Q: What does RPBE give for CoFe (Pm$\bar{3}$m, no. 221) (in shear on (110) along [1-11], other stresses relaxed) (remark: not checked against measurements)?
A: The engineering shear strain γ at the ideal shear strength is 17.5 %.

Task: estimate the HSE06 on r2SCAN geometries result for an In atom (bonded to 5 O; to 6 O without the defect; 3.36 Å from the defect) at an O vacancy (charge 0; the missing O was bonded to 1 In and 2 Ga; nearest metals Ga at 1.4 Å, Ga at 1.5 Å, In at 3.3 Å, In at 3.4 Å and Ga at 3.5 Å) in amorphous In-Ga-Zn oxide (In:Ga:Zn = 1:2:1) (remark: such values missed their lab check, which had only other elements; a learned potential made the glass; includes a lasting rearrangement of the glass).
Answer: ¹¹⁵In quadrupolar coupling constant C_Q -320 MHz